Simulation summary

formula; space group; method; result
antiperovskite Fe3CuN; -; r2SCAN meta-GGA; logarithmic volume derivative of the magnetic moment 0.70
TiCoZn2; P2_1/m; r²SCAN+SOC; "m_L(Ti) with the spin axis along [−0.44 0 1] -0.006 μ_B; m_L(Co) with the spin axis along [−0.44 0 1] 0.055 μ_B; m_L(Ti) with the spin axis along [1 0 0.71] -0.010 μ_B; m_L(Co) with the spin axis along [1 0 0.71] 0.059 μ_B"